When Mo₂GaC MAX phase (uniaxial strain ε = +2% along [11̄00]) is calculated with GGA-PBEsol, the volume per atom is 13 Å3/atom.